compound; symmetry; functional; result; measured
Ba2BiPaS6; C2/m; r²SCAN+rVV10; "Ba 5p orbital occupancy per atom 6.0; barium 5p band centre (filled states only, valence band top at zero) -12.16 eV; Bi 6s orbital occupancy per atom 1.9; bismuth 6s band centre (filled states only, valence band top at zero) -9.67 eV; Bi 6p orbital occupancy per atom 2.1; Pa 6d orbital occupancy per atom 2.9"; -
FeB-type MnB; Pnma; r2SCAN; formation enthalpy -0.5 eV atom⁻¹; formation enthalpy -75.3 kJ/mol (298 K)
CsCuZrSeS2; Cmcm; r²SCAN+rVV10; average volume per atom 25 A^3/atom; -
BaWO4; I4_1/amd; r2SCAN; "elastic constant C11 103 GPa; elastic constant C12 19.9 GPa; elastic constant C13 35.5 GPa; elastic constant C33 137 GPa; elastic constant C44 15.0 GPa; elastic constant C66 1.0 GPa"; -